Calculations on NiSi2 (nickel disilicide) (space group Fm-3m, cubic) with GGA-PBE yield a D(E) averaged from about 0.4 eV below to about 0.4 eV above EF of 0.296 states/eV per atom. Calculations on a (001) slab of orthorhombic platinum silicide (film thickness 5.9 Å) with DFT-LDA yield a D(E) averaged from about 0.2 eV below to about 0.2 eV above EF of 0.534 states/eV per atom. Calculations on α-potassium bifluoride (space group I4/mcm, tetragonal) with r2SCAN meta-GGA yield a unit-cell edge length a of 5.614 Å and a length of lattice vector c of 6.728 Å. In the lab, it shows a = 5.67, c = 6.81 Å (tetragonal). Calculations on Li2Pd3SN8 (space group R-3m, rhombohedral) with GGA-PBE yield a unit-cell edge length a of 6.100 Å, a length of lattice vector c of 14.15 Å, a density of 5.214 g cm⁻³, a mean nearest-neighbor separation of 1.896 Å and a mean interatomic distance between palladium and its 6 nearest neighbouring atoms of 2.064 Å. Calculations on a sheet of BiSbTe3 (space group P2/m) (1 layer) with PBE+D3(BJ) yield an ionization energy of 5.1 eV. Calculations on a sheet of ZrSn2Se5S with GGA-PBEsol yield an ionization energy of 5.9 eV. Calculations on CaMn2PAs (space group P3m1) with DFT-LDA yield a unit-cell edge length a of 3.747 Å and a length of lattice vector c of 6.733 Å. With GGA-PBE, we obtain for a (0001) slab of Mo3TlTe3 (space group P63/m, hexagonal) (film thickness 11.5 Å) a mean nearest-neighbor separation of 2.823 Å, a film thickness (nucleus to nucleus) of 9.453 Å and a shortest interatomic distance of 2.475 Å.